With r2SCAN, we obtain for MgIrP [P-6m2] a c-axis resistivity–mean free path product of 15.91 10⁻¹⁶ Ω m².
With AM05, we obtain for body-centered cubic vanadium metal ([111] axis strained uniaxially by +1.5%) a c-axis resistivity–mean free path product of 3.276 10⁻¹⁶ Ω m², a strain energy per atom of 0.842 meV/atom and a stress along the uniaxial loading direction (positive for tension) of 1.536 GPa.
With PBEsol, we obtain for YZn5 [P6/mmm] a c-axis resistivity–mean free path product of 12.59 10⁻¹⁶ Ω m².
With PBEsol, we obtain for the gold copper tin antimonide Au₂Cu₂SnSb [R3m, no. 160] a c-axis resistivity–mean free path product of 20.91 10⁻¹⁶ Ω m².
Calculations on Hf2N [R-3m] with r2SCAN yield a c-axis resistivity–mean free path product of 7.892 10⁻¹⁶ Ω m² and a relative energy vs. the P3̄m1 polymorph of 104.6 meV/atom.
With r2SCAN, we obtain for intermetallic Ca₅Mg [P6̄m2, no. 187] a c-axis resistivity–mean free path product of 14.16 10⁻¹⁶ Ω m².
With PBEsol, we obtain for niobium subnitride [P6₃/mmc, no. 194] (constrained to the Mo₂N lattice) a c-axis resistivity–mean free path product of 24.11 10⁻¹⁶ Ω m².
With r2SCAN, we obtain for TiMoNi2Zn2 [P-3m1] a c-axis resistivity–mean free path product of 19.70 10⁻¹⁶ Ω m².
Calculations on ScNb4Cu [P4/mmm] with PBEsol yield a c-axis resistivity–mean free path product of 19.41 10⁻¹⁶ Ω m².
With r2SCAN, we obtain for the tantalum zinc gallium germanide TaZnGaGe [I4̄m2, no. 119] a c-axis resistivity–mean free path product of 24.45 10⁻¹⁶ Ω m².
Calculations on ordered Hf₀.₂Zr₀.₈ [I4/m, no. 87] with r2SCAN yield a c-axis resistivity–mean free path product of 7.810 10⁻¹⁶ Ω m².
Calculations on intermetallic BaGa₃Al [I4mm, no. 107] with PBEsol yield a c-axis resistivity–mean free path product of 27.09 10⁻¹⁶ Ω m².
Calculations on intermetallic LaRuSn₃ [I4mm, no. 107] with r2SCAN yield a c-axis resistivity–mean free path product of 15.29 10⁻¹⁶ Ω m².
Calculations on the strontium palladium arsenide SrPdAs [P6₃/mmc, no. 194] with r2SCAN yield a c-axis resistivity–mean free path product of 75.82 10⁻¹⁶ Ω m².
Calculations on intermetallic Ag₅Cu [P4/mmm, no. 123] with PBEsol yield a c-axis resistivity–mean free path product of 8.864 10⁻¹⁶ Ω m².
With r2SCAN, we obtain for NbAgGa2 [P4/mmm] a c-axis resistivity–mean free path product of 15.66 10⁻¹⁶ Ω m².
Calculations on intermetallic Ir₅Rh [P4/mmm, no. 123] with PBEsol yield a c-axis resistivity–mean free path product of 4.469 10⁻¹⁶ Ω m².
Calculations on intermetallic TiAgZnSn [P4mm, no. 99] with PBEsol yield a c-axis resistivity–mean free path product of 32.21 10⁻¹⁶ Ω m².
With r2SCAN, we obtain for intermetallic Cu₂Pt₃ [P3̄m1, no. 164] a c-axis resistivity–mean free path product of 6.583 10⁻¹⁶ Ω m².
With r2SCAN, we obtain for La2Si2Te [R-3m] a c-axis resistivity–mean free path product of 262.9 10⁻¹⁶ Ω m².
Calculations on Ru₂W₂CN [I4̄m2, no. 119] with PBEsol yield a c-axis resistivity–mean free path product of 13.47 10⁻¹⁶ Ω m².
With r2SCAN, we obtain for intermetallic ScZr₃Al₂ [P4̄m2, no. 115] a c-axis resistivity–mean free path product of 27.64 10⁻¹⁶ Ω m².
Calculations on the yttrium copper germanide YCu₂Ge₂ [I4/mmm, no. 139] with r2SCAN yield a c-axis resistivity–mean free path product of 17.06 10⁻¹⁶ Ω m².
With PBEsol, we obtain for intermetallic La₃In₂ [I4/mmm, no. 139] a c-axis resistivity–mean free path product of 26.25 10⁻¹⁶ Ω m².